DFT results

[HISS] beta-Si3N4 in P63/m, #176, O interstitial defect (O_{i}), overall spin moment 0 μB when the defect charge is 0, 1 μB when it is -1 (remark: a lower electronic state was found; one charge is never the lowest (negative U); such barriers missed their lab check, and real ones can be far lower): classical capture barrier from the configuration-coordinate curves (hole capture at charge -1) = 0.01 eV